Computed values

Formula	Case	Functional	Remark	Ek(slab) after 1 fs [eV]	Ek(slab) after 6 fs [eV]	Ek(slab) after 11 fs [eV]	Ek(slab) after 16.6 fs [eV]	Ek(slab) after 19.4 fs [eV]	Ek(slab) after 32.2 fs [eV]
Si(100)-(2×1) with F-saturated dimers (1 F on each dimer Si)	one impact of a neutral 35 eV Ar atom, normal-incidence trajectory aimed 0.1 Å off the highest atom (F), 0.11 Å from F at height 1.5 Å above the top and 0.60 Å from top-level Si, slab at 0 K, depths from the highest host atom, positive downward	r²SCAN molecular dynamics	one trajectory, not a mean	0.00	0.00	0.06	3.06	8.58	29.94